## CaCu₆Sb₄ (#143)
PBEsol results
density of states within about 0.4 eV of the Fermi energy: 0.370 states/eV per atom

## Cu₅In₂Ni (#123), neutral oxygen in an interstitial position, supercell size: 32 atoms
HSE06 results
density of states within about 0.4 eV of the Fermi energy: 0.260 states/eV per atom

## Ag4Ni5 (C2/m)
r2SCAN results
density of states within about 0.4 eV of the Fermi energy: 0.868 states/eV per atom
spin polarization near E_F: -62.54 %
largest on-site spin moment: 0.680 Bohr magnetons

## Pt₃SSe₄Te (#156), bismuth at the selenium position (site 4 of 4), 1 of 16 replaced
HSE06+D3(BJ) results
density of states within about 0.4 eV of the Fermi energy: 0.170 states/eV per atom

## Al₃La₂SiZn₄ (#115)
SG4 results
density of states within about 0.4 eV of the Fermi energy: 0.295 states/eV per atom

## SrLa2Bi9 (P4/mmm), Ge substituting for Bi (site 2 of 4), 1 in 18
PBEsol results
density of states within about 0.4 eV of the Fermi energy: 0.542 states/eV per atom

## Au₂Nb₃ (#139), vanadium at the niobium position (next to 2 Au and 12 Nb), 1 of 15 replaced
MS2 results
density of states within about 0.4 eV of the Fermi energy: 0.663 states/eV per atom

## Ag₅Al₃ (#8), neutral missing silver atom (site 1 of 4), supercell size: 32 atoms
PBEsol results
density of states within about 0.4 eV of the Fermi energy: 0.268 states/eV per atom

## AsPt₅Y (#123), neutral platinum on the arsenic site, supercell size: 28 atoms
HSE06 results
density of states within about 0.4 eV of the Fermi energy: 0.296 states/eV per atom

## AgLaY₄ (#123), palladium at the silver position, 1 of 4 replaced
HSE06 results
density of states within about 0.4 eV of the Fermi energy: 1.195 states/eV per atom

## Sr5Si2Bi (I4/mcm), neutral Si vacancy, 32-atom cell
vdW-DF3-opt2 results
density of states within about 0.4 eV of the Fermi energy: 0.470 states/eV per atom

## Zr2Pt4S6AsSe5 (Cm), close pair
GFN1-xTB (tight binding) results
density of states within about 0.4 eV of the Fermi energy: 0.325 states/eV per atom

## Co₇Si (#225)
r2SCAN results
density of states within about 0.4 eV of the Fermi energy: 0.739 states/eV per atom
spin polarization near E_F: -49.59 %
largest on-site spin moment: 1.866 Bohr magnetons

## Au₂Nb (#191), chromium at the niobium position, 1 of 9 replaced
HISS results
density of states within about 0.4 eV of the Fermi energy: 0.272 states/eV per atom
spin polarization near E_F: 0.93 %
cell spin magnetic moment: 4.185 Bohr magnetons
largest on-site spin moment: 4.116 Bohr magnetons

## Hf3Si (Pm-3n)
PBEsol results
density of states within about 0.4 eV of the Fermi energy: 1.064 states/eV per atom

## AuPt₂Sc₃ (#123), neutral missing platinum atom, supercell size: 24 atoms
PBEsol results
remark: doubtful: the average over energy may be far from the value at the Fermi level itself, and can even change the other way
density of states within about 0.4 eV of the Fermi energy: 0.740 states/eV per atom